First-principles data

## wurtzite cadmium selenide [P6_3mc, no. 186], point defect As_{Cd}
DD-RSH-CAM results
nearest-neighbor As-Se distance (charge state +3): 2.35 Å
off-center displacement of As (charge state +3): 0.01 Å
nearest-neighbor As-Se distance (charge state +2): 2.47 Å
off-center displacement of As (charge state +2): 0.01 Å
nearest-neighbor As-Se distance (charge state +1): 2.56 Å
off-center displacement of As (charge state +1): 0.03 Å

## isolated system of one neutral arsenic atom and one neutral barium atom, lowest electronic state found, head-on collision, by centre-of-mass energy
scalar-relativistic ωB97M-V results
remark: not checked against measurements
r_min(E = 1000 eV): 0.676 Å
r_min(E = 3000 eV): 0.476 Å

## Rh2Si (102) surface [Pnma, no. 62], outer planes as cut: Rh/Si/Si2/Si at depths of 0.0/0.2/0.4/0.6 Å, axes: 5.5 × 3.9 × 7.4 Å
r2SCAN+rVV10//rev-vdW-DF2 results
remark: not checked against measurements
specific surface energy (at mid-range chemical potentials): 2.49 J m⁻²

## isolated system of one neutral nitrogen atom and one neutral antimony atom, lowest electronic state found, classical scattering by the repulsive part of the potential, by centre-of-mass energy
scalar-relativistic r2SCAN results
remark: not checked against measurements
transport cross section at 100 eV: 3.05 Å²
transport cross section at 300 eV: 1.74 Å²
transport cross section at 1000 eV: 0.845 Å²
transport cross section at 3000 eV: 0.374 Å²

## OSG network (SiCOH) of composition Si27C18O45H54 with 1.5 silicon atoms per CH3 group, reaction Si-O + H2 → Si-H + H-O of one molecule with one Si-O bond, at the bond with the lowest transition state found
PBE0-D3(BJ) on r2SCAN+rVV10 geometries results
remark: barely checked against measurements; the glass is a bond-switching model; probably about 0.2 eV too low, to judge by coupled cluster on molecules
reaction barrier measured from the molecule's most stable state beside the bond: 2.33 eV

## tetragonal (P42/nmc) ZrO2 with C on 3.12% of the cation sites, stress-free, one quasi-random Zr31CO64 cell
r2SCAN+rVV10 results
cell volume per cation: 33.57 Å³

## gas-phase silyl group transfer between RhCl(CO)2 and Si2H6 producing Rh(SiH3)(CO)2 and SiH3Cl
ωB97X-D3(BJ) results
length of the reacting Rh–Cl bond in the first reactant: 2.24 Å
MBO(Rh–Cl) for the reacting bond in the first reactant: 0.84
Rh Hirshfeld charge (first reactant): 0.27 e
interatomic distance of the second reactant's Si–Si bond involved in the reaction: 2.33 Å
Mayer bond order of the reactive silicon–silicon bond in reactant 2: 0.95
partial atomic charge (Hirshfeld) on the reacting silicon of the second reactant: 0.2 e

## (101) surface of α-cristobalite SiO2 with 4.9 Q³ silanols/nm², band of the C-C stretch of CH bonded to two C (mixed with the bend of CH bonded to two C; the highest in wavenumber of 4 such; 2 modes per cell) at the reacting site after the step O-H* + SiPh(OMe)3 → O-SiPh(OMe)2* + MeOH, 1.6 nm² cell
r2SCAN+rVV10 results
remark: the product may have lower forms
d_avg of the bonds involved in the stretching mode: 1.393 Å
bond-parallel Cartesian force constant k∥ between the two bonded atoms: 32.0 eV/Å²
relative contribution of the named vibration to the band: 60 %

## isolated system of one neutral indium atom and one neutral mercury atom, lowest electronic state found, spin-unrestricted
scalar-relativistic r2SCAN results
net unpaired electron count at an internuclear distance of 0.4 Å: 1
net unpaired electron count at an internuclear distance of 0.45 Å: 1
net unpaired electron count at an internuclear distance of 0.5 Å: 1
net unpaired electron count at an internuclear distance of 0.7 Å: 1
net unpaired electron count at an internuclear distance of 0.8 Å: 1
net unpaired electron count at an internuclear distance of 0.9 Å: 1

## Σ25 (534)[11-2] symmetric tilt grain boundary in CsCl-type NiAl
r2SCAN + Landauer transport results
remark: this method missed its lab check on pure metals' clean boundaries
Sharvin-corrected specific resistance: 0.554 fΩ m²
mean electron reflectance: 37.1 %
ballistic Landauer conductance per unit area: 0.6708 ×10¹⁵ S/m²

## otherwise clean Si0.5Ge0.5(001)-2×1, strained to the lattice of Si (−2.0%), reaction SiH2Cl* → SiH2* + Cl* (decomposition of an adsorbed fragment; the group's Cl moves to a surface Si atom that is three or more bonds from its site, and its Si atom bonds to a surface Ge atom that is two bonds from its site) at the two atoms of one dimer (Si-SiH2Cl and Si-Cl), 2.36 nm² cell
r2SCAN+rVV10 results
remark: one random arrangement of the alloy; the reference surface relaxed to a lower form
d(Cl–Si) at the TS (bond formed): 2.27 Å
d(Si–Ge) at the TS (bond formed): 3.04 Å
TS bond length of the Si–Cl bond that is cleaved: 2.61 Å
lower limit of the transition-state imaginary frequency: 184 cm⁻¹

## hydroxylated alpha-phase Al2O3 (0001) with 15.3 × 10¹⁴ bridging OH groups per cm², surface O atom (bonded to 2 H and 2 Al; donating an H bond to Cl, donating an H bond to O; level with the adsorbate-free surface's top heavy atom) beside intact adsorbed Si2Cl6, coverage 0.73 per nm²
PBEsol ΔSCF on r2SCAN+rVV10 geometries results
remark: its lab check passed, but had no case like this; partly dissociated, with a bond stretched by over 18%; a bond of the surface opens
O 1s XPS peak position on a binding-energy scale zeroed at the adsorbate-free surface's vacuum level and calibrated with one measured line: 537.52 eV
O 1s binding energy shift relative to the substrate peak: 3.18 eV